Simulation summary

Zr23O4N28 (C2/m), (010)-oriented surface
functional: r2SCAN meta-GGA
surface energy: 2.06 J/m^2

Mo9O23F8 (Cm), (111)-oriented surface
functional: r²SCAN+U+rVV10
surface energy: 0.46 J/m^2

Ni9Mg2La (R-3m), (11-20)-oriented surface
functional: r2SCAN meta-GGA
surface energy: 1.81 J/m^2

Sc2AgZn (P4/mmm), (110) surface
functional: r2SCAN meta-GGA
surface energy: 1.37 J/m^2

orthorhombic Ni2BaP4, (011)-oriented surface, spin-restricted
functional: r2SCAN meta-GGA
surface energy: 0.88 J/m^2

ordered BeGeAs1.5P0.5 (C2), (20-1)-oriented surface
functional: r2SCAN meta-GGA
surface energy: 1.02 J/m^2

Sr2LiAsSe (P6_3/mmc), (11-20)-oriented surface
functional: r²SCAN+rVV10
surface energy: 0.84 J/m^2

CaNaSbO4 (P2_1/c), (100)-oriented surface
functional: r2SCAN meta-GGA
surface energy: 1.00 J/m^2

Cu2BaTe2 (Pnma), (210)-oriented surface
functional: r²SCAN+rVV10
surface energy: 0.59 J/m^2

Ta4Ti6Hg4O25 (P-1), (100)-oriented surface
functional: r2SCAN meta-GGA
remark: perhaps lowered by a distortion
surface energy: 0.57 J/m^2

Ag9Mg5 (Cm), (010)-oriented surface
functional: r2SCAN meta-GGA
surface energy: 1.01 J/m^2

Zn3Ni2Y (P6/mmm), (30-31)-oriented surface, spin-restricted
functional: r2SCAN meta-GGA
surface energy: 1.51 J/m^2